First-principles data

- ruthenia in #136, V_Ru–Cl complex: r2SCAN (remark: not checked against measurements; run without spin, though r2SCAN would give the crystal moments) log₁₀(N_vac/N_host) for a trapped Cl fraction of 0.5 at T = 100 °C -43.9, log₁₀(N_vac/N_host) for a trapped Cl fraction of 0.5 at T = 400 °C -24.5, log₁₀(N_vac/N_host) for a trapped Cl fraction of 0.5 at T = 800 °C -15.4
- amorphous In-Ga oxide (In:Ga = 1:5), O atom (bonded to 1 In and 2 Ga at 1.83 to 2.34 Å), defect-free, quenched sample 3: r2SCAN with semicore states (remark: such values missed their lab check; a learned potential made the glass) electric quadrupole coupling constant C_Q of the O-17 nucleus 5.70 MHz
- amorphous Ga-Zn oxide (Ga:Zn = 1:1), O atom (bonded to 2 Ga and 1 Zn at 1.84 to 1.97 Å), defect-free, quenched sample 6: LAK on r2SCAN geometries (remark: such values missed their lab check; a learned potential made the glass; the sign means little, as η is near 1) electric quadrupole coupling constant C_Q of the O-17 nucleus 3.59 MHz
- breaking of the Si-Ge bond in a cluster model of SiGe, SiH2(OH)-GeH3, by HF with H3O⁺ participation in the aqueous phase, 3 additional explicit water molecules, 1 M preassociated etchant, associative pathway: B3LYP-D4/C-PCM (remark: this method missed its lab check; ωB97M-V's barriers for Ge and SiGe are far above those from measured etch rates) ΔG at 25 °C from the lower to the upper of the two points defining the ωB97M-V barrier 100.8 kJ/mol
- amorphous indium gallium zinc oxide with an atomic ratio of In:Ga:Zn = 2:1:2, In atom (neighbours O at 2.06, 2.11, 2.19, 2.26, 2.29 and 2.49 Å; nearest metal Ga at 2.86 Å; 5.68 Å from the defect) at an O vacancy holding one H (charge 0; as H on metal; the missing O was bonded to 2 In and 1 Zn; nearest metals Zn at 1.8 Å, In at 2.2 Å, In at 2.3 Å, Zn at 2.9 Å and Ga at 3.5 Å): HSE06 on r2SCAN geometries (remark: a learned potential made the glass; it may ionize in a larger cell; this form is never the stable one in HSE06) s-orbital spin population in the atom's PAW sphere 0.007 electrons, on-site p spin magnetisation within the PAW radius 0.004 electrons, local d spin magnetization in the PAW sphere 0.001 electrons
- reaction Al(C2H5)(hfac)* → Al(hfac)* + C2H5* on Al/Cu-terminated θ-CuAl2(101), hfac: hexafluoroacetylacetonate: RPBE//rev-vdW-DF2 energy barrier for the surface reaction from the adsorbed initial state 0.83 eV
- amorphous SiO2 containing 1.4 free OH per nm², ligand transfer O* + BBr3 → O-BBr2* + Br*, which hands Br to a top Si atom (originally bonded to 4 O), surface area of 1.45 nm² per cell: RPBE//r2SCAN+rVV10 (remark: not checked against measurements; one patch of a glass that a learned potential made; the site is in a strained three-membered ring; the surface is metastable, as it has a lower form) activation energy from the adsorbed state 0.51 eV, transition-state energy vs. reactants at infinite separation 0.72 eV, reverse activation barrier, Ea,rev 1.33 eV, overall barrier height, max(Ej − Ei) for state j after state i 0.72 eV
- a Ge dangling bond (backed by three Ge) with added F near the interface of SiO2 on Ge(001), 1.0 Å into the Ge from interface 2: HISS (remark: one site in one model; the site was built around H, so may be tight; a lower structure may be missing; not checked against measurements) ΔE_pass (molecular F2 reference, EF at Ge midgap, negative if exothermic) -3.56 eV, energy change on passivation by HF, giving off 1/2 H2, with the Fermi level at the centre of the germanium band gap (negative if energy is released) -0.52 eV
- clean 2×1-reconstructed Ge(001) surface, band of the rock of BH2 bonded to two Ge (mixed with the bend of GeH bonded to B and two Ge; one mode per cell) at the reacting site after the step BH3(g) → BH2* + H* (at the two atoms of one dimer (bare Ge and bare Ge)), in-plane cell area of 2.6 nm²: r2SCAN+rVV10 (remark: other bonds also changed, which the equation doesn't show; the product may have lower forms) ω_harm 584 cm^-1, harmonic frequency ω of the deuterated analog (D for H) 453 cm^-1
- SiCl4* → SiCl3* + Cl* on Ni/Si-terminated NiSi(111) with 0.6 iPr-dad per nm², 1.54 nm² cell, iPr-dad: 1,4-diisopropyl-1,4-diazabutadiene: harmonic transition-state theory on rev-vdW-DF2 (remark: this method missed its lab check on clean surfaces' barriers; the saddle is mainly another motion than the bond's breaking; may be too fast, as any rise to the separated fragments isn't counted) log10 k_fwd (s⁻¹) at 200 °C 8.5, log10 k_fwd (s⁻¹) at 300 °C 9.2, log10 k_fwd (s⁻¹) at 400 °C 9.6, base-10 logarithm of the reaction probability per incident gas molecule at 300 °C, if not blocked by the layer -2.5
- substitutional B on a threefold-coordinated Ge site with three Ge neighbors near the Al2O3/Ge(001) interface, at a depth of 0.5 Å in Ge, measured from interface 2 between its lower (001) face and Al2O3: HSE06 (remark: one site in one model; shallow levels aren't counted) most stable defect charge state with the Fermi energy at the top of the germanium valence band 0.00 e, charge state of lowest formation energy at the Ge conduction band minimum -1 e
- Ga-site vacancy close to the HfO2/GaAs(110) interface, 5.0 Å into the GaAs from interface 2, the lower (110) face of GaAs against HfO2, at a site bonded to 4 As, Fermi level at the VBM of GaAs, against α-Ga: r2SCAN (remark: one site in one model; a broken-symmetry spin state; not checked against measurements) defect formation energy in charge state -1 3.77 eV
- surface reaction SiH2Cl2* → SiHCl2* + H* on silicon-terminated tetragonal WSi2(112) precovered with 9.6 CO/nm², in-plane cell area 1.24 nm²: rev-vdW-DF2 (remark: this method missed its lab check on clean surfaces' barriers; the layer has a lower arrangement that the search missed; the surface itself rearranges; counts from the reactant's rearranged layer; the top may be too high, as its layer is in a higher form than the reactant's; the search may have missed a lower arrangement of the layer; may include a further rebuilding of the surface; the layer is metastable; only an estimate, as no saddle converged; it binds differently on the clean surface) ΔΔE_TS (covered − clean, each vs. gas phase) 1.40 eV
- gaseous Mo(NtBu)F2, name: (tert-butylimido)difluoromolybdenum: G0W0@ωB97X-D3(BJ)//ωB97X-D3(BJ) (remark: not checked against measurements) BE of occupied level 13 (levels counted from the highest, degeneracies grouped) 14.4 eV, BE of occupied level 14 (levels counted from the highest, degeneracies grouped) 14.7 eV, BE of occupied level 15 (levels counted from the highest, degeneracies grouped) 15.2 eV, BE of occupied level 16 (levels counted from the highest, degeneracies grouped) 15.2 eV, BE of occupied level 17 (levels counted from the highest, degeneracies grouped) 15.8 eV, BE of occupied level 18 (levels counted from the highest, degeneracies grouped) 15.8 eV
- amorphous Ga-Zn oxide (Ga:Zn = 1:2), O atom (bonded to 1 Ga and 3 Zn; 3.04 Å from the defect) at interstitial H (charge -1; as H on metal; nearest metals Zn at 1.6 Å, Zn at 1.7 Å, Zn at 2.0 Å, Zn at 2.7 Å and Zn at 3.4 Å): r2SCAN (remark: such values missed their lab check; a learned potential made the glass; usually not the lowest form at this charge) electric quadrupole coupling constant C_Q of the O-17 nucleus -3.47 MHz, asymmetry ηQ of the quadrupole coupling tensor 0.80
- HI on N(CH3)2-precovered Mo(110) (4.5 N(CH3)2/nm²), in-plane cell area 1.12 nm²: rev-vdW-DF2 (remark: the layer rearranges into a higher form than its reference, and a lower one may exist) minimum adsorbate–surface I–Mo distance 2.77 Å, iodine–hydrogen bond length in the adsorbate 1.77 Å
- monoclinic hafnium(IV) oxide, Sn-Lu pair (SnHf–LuHf), charge 0, spin 1/2, about C1 symmetry, nucleus: O with 1 Sn at 2.01 Å, 1 Hf at 2.10 Å, 1 O at 2.24 Å and 1 Lu at 2.39 Å, 2.24 Å from the atom with the most spin: PBEsol on HSE06 geometries a_iso(¹⁷O) -25.5 MHz, axial component of the ¹⁷O hyperfine tensor, (A∥ − A_iso)/2 -51.9 MHz, eQV_zz/h at the ¹⁷O nucleus 6.11 MHz, Voronoi spin population of the atom 0.337 electrons
- GaAs (F-43m) with Tl on 3.12% of the Ga sites (6.9×10²⁰ cm⁻³), periodic array of neutral dopants, at the undoped r2SCAN lattice, no spin-orbit coupling: LAK on r2SCAN geometries (remark: not checked against measurements) electron–dopant scattering potential (rms matrix element × cell volume) for states 0.96 Å⁻¹ apart and 0.42 eV from the band edge 7 eV Å³
- adsorbate-free W(110), C atom (bonded to 2 H, C and S) of intact adsorbed BuSH, θ = 0.88 nm⁻²: r2SCAN on r2SCAN+rVV10 geometries (remark: at best metastable, as a reacted form is lower) ground-state QTAIM charge of C -0.17 e, q_Bader(C) with the core hole (hole charge included) -1.08 e, increase in the adsorbate's Bader electron population with the core hole (an overestimate of the charge transfer) 0.69
- Si(100)(2×1)-Br (one Br atop each dimer atom) with 5.1 F per nm² substituted for Br, removal of one surface atom as SiF4(g), surface area of 1.18 nm² per cell: rev-vdW-DF2//r2SCAN+rVV10 (remark: not checked against measurements; an upper bound) removal energy at the easiest site found, with any ligands taken from the surface 4.22 eV
- entrance-channel complex of the gas-phase TaCl5 + GeH3 → TaCl4 + GeH3Cl abstraction, multiplicity = 2: ωB97M-V//ωB97X-D3(BJ) (remark: not checked against measurements; strong spin-orbit coupling is left out) 298 K enthalpy referenced to the isolated reactants -29.2 kJ/mol
- amorphous InGaZnO4 with a low mass density of 5.24 g cm⁻³, Ga atom (bonded to 4 O; 2.79 Å from the defect) at an O vacancy with one H 2.5 Å away (charge -1; as H on metal; the missing O was bonded to 2 In and 2 Zn; the metals nearest to the vacant site are In at 1.7 Å, Zn at 1.8 Å, In at 2.1 Å, Zn at 2.3 Å and Ga at 3.4 Å): r2SCAN (remark: such values missed their lab check; a learned potential made the glass; it may ionize in a larger cell; metals trap two of the electrons, and in HSE06 such forms are almost never as stable as charge +1) C_Q (e²qQ/h) of ⁷¹Ga 15.2 MHz, asymmetry ηQ of the quadrupole coupling tensor 0.43
- NH2NH adsorbed on Rh(211) precovered with 1.7 acac per nm², 1.78 nm² cell, acac: acetylacetonate: rev-vdW-DF2 minimum adsorbate–surface N–Rh distance 2.09 Å, nitrogen–hydrogen bond length in the adsorbate 1.03 Å, r(N–N) within the adsorbate 1.45 Å
- a shorted capacitor of wurtzite GaN (0001) between NiO2-ended LaNiO3(001) electrodes, 8 cation planes thick, cubic perovskite LaNiO3 strained to fit the film, single domain: PBEsol on r2SCAN+rVV10 geometries (remark: the same calculation in HSE06 missed its lab check; an electrode reconstructed; an interface reacted; sensitive to spin; in GaN, electron barriers came out too high and hole barriers too low) conduction-band offset from the electrode Fermi level (P away from the interface) 0.92 eV, electron barrier Φe at the interface with positive bound polarization charge 0.87 eV, p-type Schottky barrier with polarisation pointing away from the interface 1.00 eV, p-type SBH (polarization into the interface) 1.05 eV